{"compound": "wurtzite-type AlN with yttrium substituted on 16.7% of the cation sites", "system": "(0001) film, equibiaxial strain -2%, one SQS realization (Al40Y8N48), single polarization domain", "method": "GGA-PBEsol", "remark": "not checked against measurements", "piezoelectric tensor component e33 [C m⁻²]": 1.44, "piezoelectric tensor component e31 [C m⁻²]": -0.84, "piezoelectric tensor component e15 [C m⁻²]": -0.58, "e31,eff of a substrate-clamped thin film [C m⁻²]": -1.42}
{"compound": "Hf0.5Zr0.5O2 (polar orthorhombic, No. 29) doped with La and Nb on 12.5% and 12.5% of the cation sites respectively", "system": "zero external stress, single Hf12Zr12La4Nb4O64 SQS cell, concerted ferroelectric switching via tetragonal geometry", "method": "HSE06 on r2SCAN+rVV10 geometries", "calculated bandgap energy (at the transition state) [eV]": 4.7}